DFT results

We ran r²SCAN on hexagonal MnIn2GaO6 in P-6m2 and found that its enthalpy of formation is -1.95 eV/atom.
When Ca2RuH4 in I4/mmm is calculated with r²SCANh, the volume is 12.9 A^3/atom.
When orthorhombic ScBr2F in Immm is calculated with r²SCAN+rVV10, the enthalpy of formation is -2.73 eV/atom.
We ran r²SCAN on NaSrAs in F-43m and found that its calculated density is 3.31 g/cc, its formation energy ΔE_cp relative to the most competing phases is 25 meV atom⁻¹ and its E_coh is 2.96 eV/atom.
When tetragonal Ba2AsH in P4/nmm is calculated with r²SCAN+rVV10, the enthalpy of formation is -1.10 eV/atom.
When Na7Ni12Te6O36 in P2 is calculated with r²SCAN+U, the enthalpy of formation is -1.36 eV/atom.
When VReCl6 in P-31m (element: V) is calculated with r²SCAN+U+V (U and V by linear response), the largest magnetic moment on any atom calculated with r2SCAN+U+V is 2.45 μB.
We ran r²SCAN on RbInS2 in I4/mcm and found that its net spin moment is 0.00 μB/atom.